Computed values

crystal; system; theory; remark; vertical emission energy for recombination of a conduction band electron with the defect in charge state +1 [eV]; E_opt (vertical), electron photoionization to the conduction band from charge 0 [eV]
monoclinic HfO2; Ta_i, spin magnetic moments of 0 and 1 μB in charge states +1 and 0, respectively; DD-r2SCAN; "a lower electronic state was found; such values missed their lab check"; 0.13; 2.36